r2SCAN meta-GGA run on GaP (F-43m) with Mg on 3.12% of the Ga sites (7.7×10²⁰ cm⁻³), periodic array of neutral dopants, at the undoped r2SCAN lattice, site symmetry -43m (remark: not checked against measurements) finished: mean Mg nearest-neighbour bond length = 2.457 Å, shift of Mg away from its nominal lattice site = 0.00 Å, mean radius R_1 of the replaced atom's first coordination shell in the dopant-free host = 2.361 Å